{"formula": "alpha-Al2O3", "sg": "R-3c", "case": "Ta on Al's site, net spin 0 μB at charge +2 and 1 μB at charge +1", "xc": "HISS", "remark": "this method missed its lab check", "(+2/+1) double donor level above the valence band [eV]": 4.92, "(+2/+1) double donor level below the conduction band [eV]": 4.52}
{"formula": "zircon (ZrSiO₄)", "case": "Er incorporated on the Si sublattice", "xc": "r2SCAN with HSE06 band edges", "remark": "the carriers may be the host's own; a charge may not be stable; the host's gap may be too narrow; the carriers probably lie mostly on the host's atoms; this method missed its lab check; 4f levels left out", "(+3/+2) triple donor level above the valence band [eV]": 0.40, "(+3/+2) triple donor level below the conduction band [eV]": 6.05}
{"formula": "rutile tin dioxide", "sg": "P4₂/mnm", "case": "Nb incorporated on the Sn sublattice paired with Ga incorporated on the Sn sublattice, in its lowest form at each charge", "xc": "DD-r2SCAN", "remark": "not checked against measurements", "(+1/0) donor level above the valence band [eV]": 0.96, "d(ET − EV)/dp, +1/0 level [meV/GPa]": -8, "pressure coefficient of EC − ε(+1/0) [meV/GPa]": 62}
{"formula": "CH group replacing one Se atom in a suspended 1T-ZrSe₂ monolayer", "xc": "HSE06", "remark": "depends on the cell's size; one charge is never the lowest in HSE06 (negative U); such values missed their lab check", "(+1/0) donor level above the valence band [eV]": 0.33, "(+1/0) donor level below the conduction band [eV]": 0.88, "defect level ε(+1/0) with respect to the vacuum level [eV]": -5.85}
{"formula": "sphalerite (zinc sulfide)", "case": "Ag at an interstitial site", "xc": "r2SCAN with HSE06 band edges", "remark": "a lower state may be missing; less sure for a partly filled d or f shell; the host's gap may be too narrow", "(+1/−1) transition level above the valence band [eV]": 3.12, "(+1/−1) transition level below the conduction band [eV]": 0.26}
{"formula": "WO₃ (tungsten trioxide)", "sg": "P2₁/c", "case": "Pt at an interstitial site", "xc": "HSE06", "remark": "a lower state may be missing; spin-orbit coupling matters here, and is left out; less sure for a partly filled d or f shell; the host's gap is unsure; this method missed its lab check", "(+4/+2) transition level above the valence band [eV]": 1.87, "(+4/+2) transition level below the conduction band [eV]": 1.29}
{"formula": "cubic scandium oxide", "case": "Al incorporated on the Sc sublattice, on the Sc site with 6 O neighbours at a mean 2.12 Å, net spin 1 μB at charge +1 and 0 μB at charge 0, in a metastable form at charge 0", "xc": "DD-r2SCAN", "(+1/0) donor level above the valence band [eV]": 1.30, "(+1/0) donor level below the conduction band [eV]": 5.41}
{"formula": "normal spinel magnesium aluminate", "case": "Ta incorporated on the Al sublattice", "xc": "r2SCAN with HSE06 band edges", "remark": "spin-orbit coupling matters here, and is left out; less sure for a partly filled d or f shell; the host's gap may be too narrow", "(+2/+1) double donor level above the valence band [eV]": 4.18, "(+2/+1) double donor level below the conduction band [eV]": 3.00, "(+1/0) donor level above the valence band [eV]": 5.24, "(+1/0) donor level below the conduction band [eV]": 1.94, "(0/−1) acceptor level above the valence band [eV]": 6.18, "(0/−1) acceptor level below the conduction band [eV]": 1.00}
{"formula": "ordered Sc₀.₁₂₅Al₀.₈₇₅N", "sg": "Cm", "case": "Pt incorporated on the Al sublattice, an ordered alloy, on the 2a site with 4 N neighbours at a mean 1.91 Å", "xc": "DD-RSH-CAM", "remark": "spin-orbit coupling matters here, and is left out; less sure for a partly filled d or f shell; a charge may not be stable; the carriers may be the host's own", "(+3/+2) triple donor level above the valence band [eV]": 0.27, "(+3/+2) triple donor level below the conduction band [eV]": 5.74}
{"formula": "hexagonal gallium nitride", "case": "Zn incorporated on the Ga sublattice paired with Mn incorporated on the Ga sublattice, in its lowest form at each charge", "xc": "HSE06", "remark": "not checked against measurements", "(0/−1) acceptor level above the valence band [eV]": 1.35, "d(ET − EV)/dp, 0/-1 level [meV/GPa]": 14, "pressure coefficient of EC − ε(0/-1) [meV/GPa]": 24}
{"formula": "zircon-type hafnium silicate", "case": "Gd incorporated on the Si sublattice", "xc": "r2SCAN with HSE06 band edges", "remark": "the carriers may be the host's own; a charge may not be stable; the host's gap may be too narrow; the carriers probably lie mostly on the host's atoms; this method missed its lab check; 4f levels left out", "(+3/+2) triple donor level above the valence band [eV]": 0.37, "(+3/+2) triple donor level below the conduction band [eV]": 6.87}
{"formula": "β-gallium oxide", "sg": "C2/m", "case": "Ga monovacancy paired with S incorporated on the O sublattice, on the Ga site with 4 O neighbours at a mean 1.84 Å and the O site with 3 Ga neighbours at a mean 1.87 Å, net spin 1 μB at charge +2 and 0 μB at charge +1, in a metastable form at charge +1", "xc": "r2SCAN", "remark": "it has rearranged away from the named sites; one charge is never the lowest (negative U); the same atoms are lower as another defect; this method missed its lab check", "(+2/+1) double donor level above the valence band [eV]": 2.10, "(+2/+1) double donor level below the conduction band [eV]": 0.93}
{"formula": "ordered Ga₀.₂₅Al₀.₇₅P", "sg": "P4̄3m", "case": "Rh incorporated on the Ga sublattice, an ordered alloy", "xc": "HSE06", "remark": "less sure for a partly filled d or f shell; a charge may not be stable", "(+2/+1) double donor level above the valence band [eV]": 0.12, "(+2/+1) double donor level below the conduction band [eV]": 2.18, "(−1/−2) double acceptor level above the valence band [eV]": 2.30, "(−1/−2) double acceptor level below the conduction band [eV]": 0.01}
{"formula": "alpha-quartz silica", "sg": "P3₂21", "case": "Si monovacancy paired with As incorporated on the Si sublattice, in its lowest form at each charge", "xc": "HSE06", "remark": "depends on the cell's size; not checked against measurements", "(+1/0) donor level above the valence band [eV]": 2.56, "d(ET − EV)/dp, +1/0 level [meV/GPa]": 96, "pressure coefficient of EC − ε(+1/0) [meV/GPa]": 9}
{"formula": "monoclinic zirconia", "sg": "P2₁/c", "case": "Ta incorporated on the Zr sublattice paired with Ge incorporated on the Zr sublattice, in its lowest form at each charge", "xc": "HSE06", "remark": "its two charges lie on unlike sites or axes; not checked against measurements", "(+1/−1) transition level above the valence band [eV]": 3.68, "d(ET − EV)/dp, +1/-1 level [meV/GPa]": 34, "pressure coefficient of EC − ε(+1/-1) [meV/GPa]": -38}
{"formula": "diamond-cubic germanium", "sg": "Fd3̄m", "case": "S at a substitutional site paired with Bi at a substitutional site, net spin 0 μB at charge +1 and 1 μB at charge 0", "xc": "DD-r2SCAN", "remark": "it has rearranged away from the named sites; one charge is never the lowest (negative U)", "(+1/0) donor level above the valence band [eV]": 0.61, "(+1/0) donor level below the conduction band [eV]": 0.09}